Simulation summary

the second transition state in the aqueous oxidation of the Si-Si bond of SiH(SiH3)(OH)-SiH3 (a cluster model of silicon) by HO2⁻ (3 further explicit waters, etchant at 1 mol/L, multistep oxidation; at this point: Si-O forms, Si-Si breaks, O-O breaks and H transfer) was studied in B3LYP-D4/C-PCM, where its Si-Si distance (bond to the leaving group) equals 2.511 Å and its magnitude of the imaginary frequency equals 302 cm-1.
Within B3LYP-D4/C-PCM, the second intermediate in the aqueous cleavage of the Si-Si bond of SiF-Si across the dimer of a nine-atom cage cut from Si(100) and capped with H (a cluster model of silicon) by F⁻ (3 further explicit waters, etchant at 1 mol/L, associative path; at this point: with the bond broken and a new group on the center) is found to have a Si-Si distance (bond to the leaving group) of 4.874 Å.
Within ωB97X-D3(BJ), the pre-reaction complex of the gas-phase oxidative addition Rh(CH₂CHCH₂)(CO) + Si₂H₆ → Rh(CH₂CHCH₂)(SiH₃)₂(CO) (spin multiplicity 1) is found to have a Si-Si distance (bond that the reaction breaks) of 2.33 Å, a Si-Si Mayer bond order (bond that the reaction breaks) of 0.93, a Rh-Si distance (shorter bond that the reaction forms) of 2.34 Å, a Rh-Si Mayer bond order (shorter bond that the reaction forms) of 0.69, a Rh-Si distance (longer bond that the reaction forms) of 3.35 Å and a Rh-Si Mayer bond order (longer bond that the reaction forms) of 0.06.
Within B3LYP-D4/C-PCM, the third transition state in the aqueous cleavage of the Si-Si bond of Si(SiH3)F2-SiH3 (a cluster model of silicon) by water (helped by F⁻) (3 further explicit waters, etchant at 1 mol/L, associative path; at this point: H transfer) is found to have a Si-Si distance (bond to the leaving group) of 4.175 Å and a magnitude of the imaginary frequency of 560 cm-1.
Within B3LYP-D4/C-PCM, the second transition state in the aqueous cleavage of the Si-Si bond of Si(SiH3)(OH)2-SiH3 (a cluster model of silicon) by F⁻ with NH4⁺ (3 further explicit waters, etchant at 1 mol/L, its parts already together, associative path; at this point: Si-Si breaks) is found to have a Si-Si distance (bond to the leaving group) of 3.278 Å and a magnitude of the imaginary frequency of 63 cm-1.
the intermediate in the aqueous cleavage of the Si-Si bond of Si(SiH3)F2-SiH3 (a cluster model of silicon) by HO2⁻ (keeping its O-O bond) (3 further explicit waters, etchant at 1 mol/L, associative path; at this point: adduct) was studied in B3LYP-D4/C-PCM, where its Si-Si distance (bond to the leaving group) equals 2.367 Å, its Si-O distance (new bond) equals 1.808 Å and its angle between the new bond and the bond to the leaving group equals 87 degrees.
the second intermediate in the aqueous cleavage of the Si-Si bond of Si(SiH3)(CH3)(OH)-SiH3 (a cluster model of silicon with carbon) by OH⁻ (3 further explicit waters, etchant at 1 mol/L, associative path; at this point: with the bond broken and a new group on the center) was studied in B3LYP-D4/C-PCM, where its Si-Si distance (bond to the leaving group) equals 4.091 Å.
Within B3LYP-D4/C-PCM, the first transition state in the aqueous cleavage of the Si-Si bond of Si(SiH3)2(OH)-SiH3 (a cluster model of silicon) by HF with acetic acid (3 further explicit waters, etchant at 1 mol/L, its parts already together, associative path; at this point: Si-F forms) is found to have a Si-Si distance (bond to the leaving group) of 2.395 Å, a magnitude of the imaginary frequency of 110 cm-1, a Si-F distance (forming bond) of 2.124 Å and an angle between the forming bond and the bond to the leaving group of 174 degrees.
the third transition state in the aqueous cleavage of the Si-Si bond of SiH(OSiH3)2-SiH3 (a cluster model of silicon's native oxide) by water (3 further explicit waters, in pure water, associative path; at this point: 2 H transfers) was studied in B3LYP-D4/C-PCM, where its Si-Si distance (bond to the leaving group) equals 4.068 Å and its magnitude of the imaginary frequency equals 586 cm-1.
the first transition state in the aqueous oxidation of the Si-Si bond of SiH2(OH)-SiH(SiH3)2 (a cluster model of silicon) by peracetic acid (3 further explicit waters, etchant at 1 mol/L, multistep oxidation; at this point: Si-O forms and H transfer) was studied in B3LYP-D4/C-PCM, where its Si-Si distance (bond to the leaving group) equals 2.349 Å, its magnitude of the imaginary frequency equals 146 cm-1, its Si-O distance (forming bond) equals 2.205 Å and its angle between the forming bond and the bond to the leaving group equals 86 degrees.
Within B3LYP-D4/C-PCM, the second intermediate in the aqueous cleavage of the Si-Si bond of SiH2(SiH3)-SiH3 (a cluster model of silicon) by HF2⁻ (3 further explicit waters, etchant at 1 mol/L, associative path; at this point: with the bond broken and a new group on the center) is found to have a Si-Si distance (bond to the leaving group) of 3.997 Å, a Si-F distance (new bond) of 1.663 Å and an angle between the new bond and the bond to the leaving group of 91 degrees.
the second transition state in the aqueous oxidation of the Si-Si bond of Si(SiH3)(OH)2-SiH3 (a cluster model of silicon) by H2O2 with HF (3 further explicit waters, etchant at 1 mol/L, its parts already together, multistep oxidation; at this point: Si-O forms, Si-Si breaks, O-O breaks and 2 H transfers) was studied in B3LYP-D4/C-PCM, where its Si-Si distance (bond to the leaving group) equals 2.453 Å and its magnitude of the imaginary frequency equals 414 cm-1.
Within B3LYP-D4/C-PCM, the second transition state in the aqueous oxidation of the Si-Si bond of Si(SiH3)F2-SiH3 (a cluster model of silicon) by H2O2 with HF (3 further explicit waters, etchant at 1 mol/L, its parts already together, multistep oxidation; at this point: Si-O forms, Si-Si breaks, O-O breaks and H transfer) is found to have a Si-Si distance (bond to the leaving group) of 2.451 Å and a magnitude of the imaginary frequency of 368 cm-1.
Within B3LYP-D4/C-PCM, the first intermediate in the aqueous cleavage of the Si-Si bond of Si(SiH3)(OH)2-SiH3 (a cluster model of silicon) by F⁻ (3 further explicit waters, etchant at 1 mol/L, associative path; at this point: adduct) is found to have a Si-Si distance (bond to the leaving group) of 2.359 Å, a Si-F distance (new bond) of 1.810 Å and an angle between the new bond and the bond to the leaving group of 86 degrees.
the bimolecular oxidative-addition reaction between Rh(CH₂CHCH₂)(CO)(g) and Si₂H₆(g) producing Rh(CH₂CHCH₂)(SiH₃)₂(CO)(g) was studied in ωB97X-D3(BJ) (remark: the bond is only partly broken in the product), where its Si-Si distance (broken bond, in the product) equals 2.76 Å, its Si-Si Mayer bond order (broken bond, in the product) equals 0.30, its Rh-Si distance (shorter new bond in the product) equals 2.30 Å, its Rh-Si Mayer bond order (shorter new bond in the product) equals 0.85, its Rh-Si distance (longer new bond in the product) equals 2.33 Å and its Rh-Si Mayer bond order (longer new bond in the product) equals 0.80.
the fourth transition state in the aqueous cleavage of the Si-Si bond of SiHF2-SiH3 (a cluster model of silicon) by HF2⁻ (3 further explicit waters, etchant at 1 mol/L, associative path; at this point: 2 H transfers) was studied in B3LYP-D4/C-PCM, where its Si-Si distance (bond to the leaving group) equals 5.104 Å and its magnitude of the imaginary frequency equals 588 cm-1.